Calculations on TlHoSe₂ (thallium holmium selenide) in #166 with PBEsol, with HSE06's band energies yield a momentum relaxation time of electrons of 10 fs, an electron mobility from full matrix elements, along the best axis of 22 cm²/(V s), a size of the Seebeck coefficient with 10¹⁸ electrons per cm³, by that model of 590 μV/K, an electrons' density-of-states mass on HSE06's bands of 2.72 mₑ, an electron mobility in the basal plane, where the crystal is tetragonal, trigonal or hexagonal of 22 cm²/(V s) and a weighted electron mobility, the mobility times the density-of-states mass to the power 3/2 of 91 cm²/(V s).